First-principles data

When a freestanding nanowire (growth direction [2-1-10], diameter 0.97 nm) of vanadium disilicide (VSi2) [P6_222, hexagonal] (27-atom V9Si18 repeat unit) is calculated with r²SCAN (remark: partly reconstructed from the ideal cut; magnetic here, unlike the bulk, perhaps spuriously), the mean change in bond length after relaxation, relative to the as-cut structure is 1.5 % and the maximum transverse internuclear separation d_max in the wire is 9.2 angstrom. We ran r²SCAN on a freestanding nanowire (growth direction [110], diameter 1.71 nm) of titanium aluminide (TiAl) [P4/mmm, tetragonal] (Al20Ti20 repeat unit of 40 atoms, indices of the 4-atom cell) (remark: magnetic here, unlike the bulk, perhaps spuriously) and found that its mean change in bond length after relaxation, relative to the as-cut structure is -0.5 % and its maximum transverse internuclear separation d_max in the wire is 16.6 angstrom. We ran r²SCAN on a freestanding nanowire (growth direction [010], diameter 0.81 nm) of dinickel silicide (Ni2Si) [Pnma, orthorhombic] (18-atom Ni12Si6 repeat unit) (remark: partly reconstructed from the ideal cut) and found that its mean change in bond length after relaxation, relative to the as-cut structure is -1.4 % and its maximum transverse internuclear separation d_max in the wire is 7.2 angstrom. When a freestanding nanowire (growth direction [111], diameter 1 nm) of AlSc [Pm-3m, cubic] (24-atom Al12Sc12 repeat unit) is calculated with r²SCAN (remark: partly reconstructed from the ideal cut; magnetic here, unlike the bulk, perhaps spuriously), the mean change in bond length after relaxation, relative to the as-cut structure is 0.7 % and the maximum transverse internuclear separation d_max in the wire is 8.7 angstrom.